Computed values

Q: What does HSE06-D3(BJ)//r2SCAN+rVV10 give for the etch step (*O)3Si(OSi(CH3)3) + HCl(g) → (*O)2SiCl(OSi(CH3)3) + *OH (HCl breaking the Si-O back bond) on trimethylsilylated amorphous SiO2 (2.1 OSi(CH3)3 nm⁻², 2.1 OH nm⁻²) (at the Si that starts bonded to O at 1.59, O at 1.61, O at 1.65 and O at 1.65 Å, whose 1.65 Å bond breaks, 1.45 nm² cell) (remark: not checked against measurements; one patch of a glass that a learned potential made; one site of one small amorphous model)?
A: The adsorption energy before reaction (negative if bound) is -0.36 eV and the reaction energy (from the separated reactants to the product) is -0.95 eV.

Task: estimate the ωB97M-V//r2SCAN+rVV10 with a CCSD(T) cluster correction result for the etch step (*Si)SiH3 + HF(g) → *SiH + SiH3F(g) (HF breaking the last Si-Si back bond) on Si(111), with one H on each top Si atom (1.15 nm² cell) (remark: not checked against measurements).
Answer: adsorption energy before reaction (negative if bound) -0.11 eV, reaction energy (from the separated reactants to the separated products) -0.95 eV, reaction energy (from the separated reactants to the adsorbed products, before desorption) -1.08 eV and desorption energy of the gaseous product 0.12 eV

Task: estimate the HSE06-D3(BJ)//r2SCAN+rVV10 result for the reaction Ge2H6(g) → GeH3* + GeH3* (dissociative adsorption; the two halves go to the two atoms of one dimer) at whichever two nearby dimer atoms give the lowest path (bare Ge and bare Ge) on clean Ge(001)-2×1, strained by +1.5% in its plane (2.64 nm² cell) (remark: not checked against measurements).
Answer: adsorption energy before reaction (negative if bound) -0.79 eV and reaction energy (from the separated reactants to the product) -2.14 eV

Q: What does r2SCAN+rVV10 give for the etch step (*Si)2(*SiCl)GeCl + Cl(g) → Ge-Cl-Si, with the radical bridging the two atoms whose bond has parted (Cl• breaking the Ge-Si dimer bond, from the Ge side) on Si0.5Ge0.5(100)-2×1 capped with one Cl per dimer atom (at a site where one Ge atom starts bonded to Cl at 2.16, Si at 2.40, Si at 2.41, Si at 2.46 Å, 1.22 nm² cell) (remark: not checked against measurements; one random arrangement of the alloy; without the halogen atom's spin-orbit coupling)?
A: The adsorption energy before reaction (negative if bound) is -0.26 eV.